According to PBE0-D3(BJ), gaseous ReBr(CO)5 has a d_Re-Br (central atom-ligand bond) of 2.607 Å, a closest Re-C separation between the central atom and its ligands of 1.926 Å, a longest Re-C bond length, centre to ligand of 2.002 Å, an intrinsic atomic orbital (IAO) charge of the central Re atom of 0.44 e and a net Bader charge on the Re center of 1.36 e. According to HSE06-D3(BJ)//r2SCAN+rVV10, the ligand transfer F* + AlCl(CH3)2 → Cl* + AlF(CH3)2, which hands Cl to a top Si atom (originally bonded to 3 O and 1 F) on α-cristobalite SiO2(101) with 4.9 F per nm² (1.63 nm² cell) (remark: r2SCAN+rVV10 missed its lab check on barriers; a higher saddle may lie on the way; the saddle covers only part of the step) has an activation energy E_a, referenced to the adsorbed state of 0.76 eV, a transition state energy with respect to the separated reactants of 0.16 eV and an overall energy barrier, desorption included (largest energy rise from any state to any later state) of 0.87 eV. At the harmonic transition-state theory on rev-vdW-DF2 level, dissociation of adsorbed AlHF2 into AlF2* and H* on Al-terminated RuAl(100) (remark: this method missed its lab check on barriers) shows a log10 k_f(200 °C) in s⁻¹ of 1.8, a log10 k_f(300 °C) in s⁻¹ of 3.8, a log10 k_f(400 °C) in s⁻¹ of 5.2, a log10 k_b (s⁻¹ per site, unit coverages) at 300 °C of 8.9 and a log10 of the reactive sticking coefficient at 300 °C of 0.0. At the rev-vdW-DF2//r2SCAN+rVV10 level, the removal of one surface atom as GeBr(g) on initially bare Si0.5Ge0.5(100), with buckled dimers (p(2×2)), after adsorbing 6.5 Br per nm² (in-plane supercell area: 1.23 nm2) (remark: not checked against measurements; an upper bound; one random arrangement of the alloy) shows a minimum removal energy over the sites sampled, any ligands coming from the surface of 4.01 eV. At the HSE06 on r2SCAN geometries level, an In atom (bonded to 6 O at 2.08 to 2.40 Å) (the higher in coupling of 2 such) in amorphous In-Ga-Zn-O (In:Ga:Zn = 4:2:3) (pristine, quenched model 2) (remark: such values missed their lab check, which had only other elements; a learned potential made the glass) shows a ¹¹⁵In C_Q of 291 MHz. At the PBEsol on r2SCAN+rVV10 geometries level, a slab model of the orthorhombic Pbcn ZrO2 (011) surface (free-standing, 8 cation layers) (hkl in the 5.0 × 5.6 × 5.2 Å cell setting, 2 H2O/38 Å² adsorbed on each face) (remark: not checked against measurements; the Pbcn crystal isn't quite a minimum; it may have no barrier to the lower form; sensitive to the arrangement of H; only metastable) shows an unsigned vacuum potential jump ΔV_vac between opposite faces of 0.00 eV. According to harmonic transition-state theory on RPBE//rev-vdW-DF2, CH2C(a) → CHC(a) + H(a) on NiAl(110)-Al/Ni has a log10 k_f(200 °C) in s⁻¹ of 2.3, a log10 k_f(300 °C) in s⁻¹ of 4.1, a log10 k_f(400 °C) in s⁻¹ of 5.4 and a log10 k_b (s⁻¹ per site, unit coverages) at 300 °C of 6.5. At the HSE level, near-interface H interstitial in SiO2/Si(111) (d = 2.5 Å into Si from interface 2, 2-fold Si coordination for q = +1, 1-fold for q = -1) (remark: one site in one model; shallow levels aren't counted) shows an equilibrium charge state at E_F = E_VBM of Si of 1 e and a most stable charge state for a Fermi level at the Si conduction-band edge of -1 e. At the GGA-PBEsol level, ScGe2 [Cmcm] (remark: not checked against measurements) shows an a-axis ρ₀λ figure of merit in the constant-mean-free-path approximation of 13.3 ×10⁻¹⁶ Ω m², a resistivity–mean free path product for transport along b, constant-λ approximation of 16.7 ×10⁻¹⁶ Ω m², a (ρ₀λ)_c, constant mean free path of 9.52 ×10⁻¹⁶ Ω m² and a direction-averaged ρ₀λ product (constant mean free path approximation) of 12.5 ×10⁻¹⁶ Ω m². According to r²SCAN, the I1 stacking fault on (0001) in BeO [P63mc] (under 2% compressive biaxial strain in the plane) has an expansion normal to the fault plane of 0.005 Å and a potential energy offset for electrons across the fault, cation-face side minus anion-face side of -0.100 eV. At the r2SCAN+rVV10 level, Zr(NMe2)4 adsorbed on fluorinated monoclinic HfO2(001), with 7.6 bridging F per nm² (associative (non-dissociative) adsorption at 0.95 nm⁻²) (remark: one of several forms of this termination; the surface is metastable, as it has a lower form) shows a Bader net charge on the adsorbed molecule or its fragments of 0.27 e and a VL shift upon adsorption of -1.16 eV. According to scalar-relativistic r2SCAN, the titanium–niobium neutral-atom pair in isolation (most stable electronic state found) has an E(HOMO) at a distance of 0.25 Å of -5.28 eV, an E(HOMO) at a distance of 0.3 Å of -5.67 eV, an E(HOMO) at a distance of 0.35 Å of -5.28 eV, an E(HOMO) at a distance of 0.4 Å of -4.77 eV, an E(HOMO) at a distance of 0.45 Å of -5.17 eV and an E(HOMO) at a distance of 0.5 Å of -4.04 eV. According to RPBE//r2SCAN+rVV10, the removal of one surface atom as Ru(g) on Ru(0001) + 7.9 Cl/nm² (adsorbed on the bare surface) (in-plane supercell area: 0.76 nm2) (remark: not checked against measurements; an upper bound) has a minimum removal energy over the sites sampled, any ligands coming from the surface of 6.86 eV. At the r2SCAN-D4//ωB97X-D3(BJ) level, the gas-phase dissociative electron attachment e⁻ + YMe2(OH) → YMe(OH) + CH3⁻ (remark: not checked against measurements) shows a thermodynamic threshold (T = 0 K) of 2.64 eV. At the HSE level, C_i near the SiO2/4H-SiC interface, polar (0001) and (000-1) faces (2.4 Å into the 4H-SiC from interface 2, the C face, (000-1), of 4H-SiC against SiO2, bonded to 2 C at charge +2, bonded to 2 C + 2 Si at charge -2) (remark: one site in one model; shallow levels aren't counted) shows a q(E_F = E_VBM), 4H-SiC of 2 e and a thermodynamically stable charge state with the Fermi level at the 4H-SiC CBM of -1 e. At the r²SCAN level, tetragonal (P42/nmc) Hf0.5Zr0.5O2 with Sn on 18.8% of the cation sites (stress-free, one quasi-random Hf13Zr13Sn6O64 cell) (remark: not checked against measurements; the tetragonal cell is distorted, and is tetragonal only on average) shows a mean electronic dielectric constant of 4.75. At the PBE0-D3(BJ)//ωB97X-D3(BJ) level, the gas-phase dissociative electron attachment e⁻ + SiF2(SMe) → SiF(SMe) + F⁻ (remark: not checked against measurements) shows a thermodynamic threshold (T = 0 K) of 1.40 eV. At the HISS level, a vacant O site near the interface of the HfO2/SiO2 stack on the (110) face of Si (1.6 Å into the amorphous SiO2 from interface 2, the first interface of SiO2 with HfO2, at a site bonded to 2 Si) (remark: one site in one model; one charge is only metastable; not converged with the cell's size; the same calculation in HSE06 missed its lab check) shows a (+2/0) charge transition level above the Si VBM of -0.80 eV and a (+1/0) charge transition level above the Si VBM of -2.22 eV. According to transition-state theory on r2SCAN+rVV10, the reaction Si-CH3 + HBr → Si-Br + CH4 of one molecule with one Si-CH3 bond in Si27C18O45H54 supercell representing low-k OSG (SiCOH) with 2 terminal methyls per 3 Si (one representative site, d(Si–C) = 1.83 Å, attacked Si bound to 3 O + 1 C, leaving C to 3 H + 1 Si, ∠Si–C–X = 109°, 110°, 113°) (remark: not checked against measurements; the glass is a bond-switching model; other bonds change too; no tunnelling or back reaction) has a base-10 logarithm of the ZPE-inclusive rate prefactor in s⁻¹ at 25 °C of 11.8, a log₁₀ of the elementary-step rate constant in s⁻¹ once the molecule has reached the bond, at 400 °C of -2.9, a log10 of the number of reactions per bond per second at 400 °C when equilibrated with the gas at 1 bar of -7.3, a base-10 logarithm of the ZPE-inclusive rate prefactor in s⁻¹ at 400 °C of 12.0, a log₁₀ of the elementary-step rate constant in s⁻¹ once the molecule has reached the bond, at 900 °C of 3.5 and a log10 of the number of reactions per bond per second at 900 °C when equilibrated with the gas at 1 bar of -2.0. At the PBEsol on HSE06 geometries level, a Nb interstitial (Nb_i) in diamond cubic Si [No. 227] (charge +2, spin 3/2, about Td symmetry, nucleus: Si with 4 Si at 2.35 to 2.36 Å, 6.1 Å from the atom with the most spin, mean of 24 alike) (remark: sensitive to the k-mesh) shows an integrated spin magnetization in the atom's Voronoi volume of 0.012 electrons. At the RPBE on r2SCAN+rVV10 geometries level, one Al atom on unsupported monolayer 1H-MoS2 with a 21.8° tilt boundary of pentagon-heptagon pairs, S-S bonded (remark: not checked against measurements; a trap on the path costs more to leave; the highest hop lies on one face, not in the crossing; leaving the opening costs more) shows a through-sheet diffusion barrier from where the atom lands of 0.30 eV. According to rev-vdW-DF2, SiH2OC(CH3)(CHC(CH3)(O)) adsorbed on Si-terminated MnP-type RhSi(011) (axes b < a < c) has a d(O–Si) in the adsorbate of 1.66 Å and a maximum Si-H bond length within the adsorbate of 1.68 Å. At the PBE0-D3(BJ)//ωB97X-D3(BJ) level, the metathesis reaction MoCl5 + SiH2I2 → MoCl4I + SiH2ClI in the gas phase (remark: not checked against measurements) shows a molar reaction enthalpy Δ_rH at T = 298 K of -24.0 kJ mol⁻¹. At the DLPNO-CCSD(T)/CBS//B3LYP-D4 plus ωB97M-V/SMD solvation level, the H3O⁺-promoted hydrolysis of the Si–N bond of the Si3N4 model cluster Si(NH2)2F-NHSiH3 in water (1 further explicit water, etchant at 1 mol/L, associative path) (remark: this method missed its lab check; probably overstates the barrier, as another protonated group would leave first; with so few waters the separated reactants lie too high, so the etchant seems too reactive; ωB97M-V's Si-N barriers are far below those from measured etch rates) shows a largest free energy barrier at 25 °C measured from the reactants or any preceding minimum of 83.2 kJ mol⁻¹ and a per-bond log10 TST rate (rate in s⁻¹) for 1 M etchant at T = 25 °C of -1.8. According to ωB97M-V//ωB97X-D3(BJ), the gas-phase dissociative electron attachment e⁻ + GaMe(OH) → GaMe + OH⁻ (remark: not checked against measurements) has a thermodynamic threshold (T = 0 K) of 1.13 eV. At the ωB97M-V//ωB97X-D3(BJ) level, gaseous GaHCl2 (name: dichlorohydridogallium) (remark: not checked against measurements) shows an adiabatic ionisation energy of 10.91 eV, a vertical first electron affinity of 0.07 eV, an adiabatic electron affinity of 1.27 eV and a vertical detachment energy of the anion of 2.48 eV. According to RPBE//rev-vdW-DF2, Mo(CH3NCH2) adsorbed on the Si-terminated (112) surface of tetragonal MoSi2 (remark: the same calculation in rev-vdW-DF2 missed its lab check) has a formation energy referenced to solid Mo and gas-phase CH4, NH3 and H2 of 2.16 eV. According to r2SCAN+rVV10, GaN (wurtzite), Zn content 16.7% and Hf content 16.7% of cation sites (stress-free, one Ga32Zn8Hf8N48 SQS, homogeneous ferroelectric reversal along the path through the layered-hexagonal nonpolar reference) has a mean anion displacement between the two polarization states, relative to the cations of 1.236 Å and an effective charge of an anion over its travel of -2.98 e. At the LAK on r2SCAN geometries level, a Ga atom (bonded to 4 O; 2.72 Å from the defect) at interstitial H (charge -1; as H on metal; nearest metals In at 1.7 Å, Ga at 2.7 Å, Zn at 3.0 Å, Zn at 3.3 Å and Ga at 3.5 Å) in amorphous InGaZnO4 with a low mass density of 5.24 g cm⁻³ (remark: such values missed their lab check; a learned potential made the glass; usually not the lowest form at this charge) shows a C_Q(⁷¹Ga) of 14.8 MHz. According to PBEsol ΔSCF on HSE06 geometries, an O atom (bonded to 2 Al at 1.69 to 1.74 Å with an angle of 130°; 3.0 Å from the defect's centre; 1.2 Å into the amorphous Al2O3 from the interface at the N face (000-1) of Al0.25Ga0.75N) at an O vacancy (charge +2; 3.9 Å into the amorphous Al2O3 from the interface at the N face (000-1) of Al0.25Ga0.75N) in a stack of Al2O3/Al0.25Ga0.75N(0001) interface (remark: atoms' shifts narrowly missed their lab check; one small model of the interface; the glass has partly ordered; includes a wider rearrangement of the stack; atoms move off their sites) has a ΔE_B(O 1s) relative to the same atom in the defect-free system of -1.24 eV, an O 1s core-level shift in the initial-state approximation, with respect to the same atom in the absence of the defect of -1.05 eV and a core-hole screening contribution to the O 1s shift with respect to the same atom in the absence of the defect of -0.19 eV. According to LAK on r2SCAN+rVV10 geometries, As-doped 2H-WSe2 (P63/mmc) with 1% of Se sites substituted (3.2×10²⁰ cm⁻³) (bulk layered host at its undoped r2SCAN+rVV10 lattice constants, regularly spaced neutral dopants, without spin-orbit effects) (remark: not checked against measurements) has a doped-to-undoped band velocity ratio at the Fermi surface, corrected for supercell band folding of 0.96, a spectral weight retained by the unfolded band at E_F of 83 %, an As character of the band at the Fermi surface of 3.0 % and a host band weight on the substitution site before doping (at the Fermi surface) of 0.3 %. According to r²SCAN, an O atom (bonded to 4 Zn; 2.91 Å from the defect) at interstitial H (charge +1; as a hydroxyl; nearest metals Zn at 2.3 Å, Zn at 2.3 Å, Zn at 2.5 Å, Zn at 2.5 Å and In at 2.6 Å) in amorphous In-Zn oxide (In:Zn = 1:3) (remark: not checked against measurements; a learned potential made the glass; without the cell's charged background, about 0.2 eV higher per unit of positive charge; with the core hole its sign may differ) has an initial-state contribution to the O 1s binding energy shift from the average over O atoms in the defect-free film of 0.07 eV and an initial-state ΔBE(O 1s) vs. the same atom without the defect of 0.14 eV.